formula  case  method  remark  electronic energy change of the reaction, ΔE [eV]  Gibbs free energy of reaction at 200 °C and 1 bar partial pressure of each gas [eV]  Gibbs free energy of reaction at 300 °C and 1 bar partial pressure of each gas [eV]  Gibbs free energy of reaction at 400 °C and 1 bar partial pressure of each gas [eV]
reaction IrCp(CO)2(g) + 5/2 NH3(g) → Ir(s) + 5/2 C2H4(g) + 2 CO(g) + 5/4 H2(g) + 5/4 N2(g)  -  RPBE//rev-vdW-DF2  this method missed its lab check, putting depositions too far uphill  2.82  -0.14  -0.65  -1.15
reaction 1/2 [Cu(Me-amd)]2(g) + 1/2 B2H6(g) → Cu(s) + BH2N(C(CH3)(NCH3))(CH3)(g) + 1/2 H2(g)  Me-amd: N,N'-dimethylacetamidinate  r²SCAN+rVV10//rev-vdW-DF2  this method missed its lab check, putting depositions too far uphill  -1.17  -1.61  -1.69  -1.77